r²SCAN gives a Ga atom (bonded to 4 O; 3.10 Å from the defect) at an O vacancy holding one H (charge -1; as H on metal; the missing O was bonded to 3 Ga; nearest metals Ga at 1.6 Å, Ga at 1.8 Å, Ga at 2.1 Å, Ga at 3.4 Å and Ga at 3.6 Å) in amorphous 1:3:2 indium-gallium-zinc oxide (remark: such values missed their lab check; a learned potential made the glass; metals trap two of the electrons, and in HSE06 such forms are almost never as stable as charge +1) a NQCC C_Q for Ga-71 of 10.7 MHz and an electric-field-gradient (EFG) asymmetry η of 0.85.
HSE06 on r2SCAN geometries gives a Ga atom (bonded to 4 O; 3.99 Å from the defect) at interstitial H (charge -1; as a hydroxyl; nearest metals In at 2.5 Å, In at 2.7 Å, Zn at 2.7 Å, In at 2.7 Å and In at 2.9 Å) in underdense amorphous InGaZnO₄ of density 5.53 g/cm³ (remark: such values missed their lab check; a learned potential made the glass; metals trap two of the electrons, and in HSE06 such forms are almost never as stable as charge +1; includes a lasting rearrangement of the glass) a NQCC C_Q for Ga-71 of -26.4 MHz.
r²SCAN gives a Ga atom (bonded to 4 O; 2.95 Å from the defect) at an O vacancy holding two H (charge 0; as two H on metals; the missing O was bonded to 1 In, 2 Ga and 1 Zn; nearest metals Zn at 1.9 Å, Ga at 2.0 Å, In at 2.2 Å, Ga at 3.0 Å and Ga at 3.2 Å) in amorphous In-Ga-Zn oxide (In:Ga:Zn = 1:2:1) (remark: such values missed their lab check; a learned potential made the glass; includes a lasting rearrangement of the glass) a NQCC C_Q for Ga-71 of 17.8 MHz and an electric-field-gradient (EFG) asymmetry η of 0.53.
r²SCAN predicts that a Ga atom (bonded to 4 O at 1.83 to 1.91 Å) in amorphous 2:2:1 indium-gallium-zinc oxide (defect-free, quenched sample 3) (remark: such values missed their lab check; a learned potential made the glass) has a NQCC C_Q for Ga-71 of -14.6 MHz and an electric-field-gradient (EFG) asymmetry η of 0.26.
HSE06 on r2SCAN geometries gives a Ga atom (bonded to 5 O; 3.93 Å from the defect) at an O vacancy holding one H (charge -1; as H on metal; the missing O was bonded to 4 Ga; nearest metals Ga at 1.9 Å, Ga at 2.1 Å, Ga at 2.2 Å, Ga at 2.3 Å and Ga at 3.2 Å) in amorphous Ga2O3 (remark: such values missed their lab check; a learned potential made the glass; metals trap two of the electrons, and in HSE06 such forms are almost never as stable as charge +1) a NQCC C_Q for Ga-71 of 18.0 MHz.
LAK on r2SCAN geometries predicts that a Ga atom (bonded to 4 O; 2.34 Å from the defect) at interstitial H (charge +1; as a hydroxyl; nearest metals Ga at 2.3 Å, Zn at 2.4 Å, Ga at 2.7 Å, Zn at 2.9 Å and Ga at 3.6 Å) in amorphous In-Ga-Zn oxide (In:Ga:Zn = 1:1:2) (remark: such values missed their lab check; a learned potential made the glass) has a NQCC C_Q for Ga-71 of -17.3 MHz.
HSE06 on r2SCAN geometries gives a Ga atom (neighbours O at 1.80, 1.85 and 1.88 Å; H at 1.58 Å; nearest metal In at 2.99 Å; 1.58 Å from the defect) at an O vacancy holding one H (charge -1; as H on metal; the missing O was bonded to 1 In and 2 Ga; nearest metals Ga at 1.8 Å, In at 2.0 Å, Ga at 2.7 Å, Ga at 3.0 Å and Ga at 3.5 Å) in indium gallium oxide (amorphous, 3 In per 1 Ga) (remark: such values missed their lab check; a learned potential made the glass; it may ionize in a larger cell; metals trap two of the electrons, and in HSE06 such forms are almost never as stable as charge +1) a NQCC C_Q for Ga-71 of 15.0 MHz and an electric-field-gradient (EFG) asymmetry η of 0.64.
r2SCAN with semicore states gives a Ga atom (bonded to 5 O at 1.84 to 2.09 Å) in amorphous In-Ga-Zn oxide (In:Ga:Zn = 2:1:2) (defect-free, quenched sample 4) (remark: such values missed their lab check; a learned potential made the glass) a NQCC C_Q for Ga-71 of -22.0 MHz.
LAK on r2SCAN geometries gives a Ga atom (bonded to 4 O at 1.84 to 1.92 Å) in amorphous In-Ga oxide (In:Ga = 2:1) (defect-free, quenched sample 2) (remark: such values missed their lab check; a learned potential made the glass) a NQCC C_Q for Ga-71 of 13.7 MHz.
HSE06 on r2SCAN geometries gives a Ga atom (bonded to 5 O; 3.91 Å from the defect) at interstitial H (charge -1; as a hydroxyl; nearest metals Ga at 2.4 Å, Ga at 2.4 Å, In at 2.5 Å, In at 2.6 Å and Ga at 3.0 Å) in indium gallium oxide (amorphous, 1 In per 5 Ga) (remark: such values missed their lab check; a learned potential made the glass; metals trap two of the electrons, and in HSE06 such forms are almost never as stable as charge +1) a NQCC C_Q for Ga-71 of 6.9 MHz.
HSE06 on r2SCAN geometries predicts that a Ga atom (bonded to 4 O at 1.80 to 1.93 Å) (the lower in coupling of 2 such) in gallium zinc oxide (amorphous, 2 Ga per 1 Zn) (defect-free, quenched sample 2) (remark: such values missed their lab check; a learned potential made the glass; the sign means little, as η is near 1) has a NQCC C_Q for Ga-71 of -24.6 MHz.
r²SCAN predicts that a Ga atom (bonded to 4 O at 1.82 to 1.90 Å) (the highest in coupling of 3 such) in amorphous 1:4:1 indium-gallium-zinc oxide (defect-free, quenched sample 1) (remark: such values missed their lab check; a learned potential made the glass) has a NQCC C_Q for Ga-71 of 13.4 MHz and an electric-field-gradient (EFG) asymmetry η of 0.88.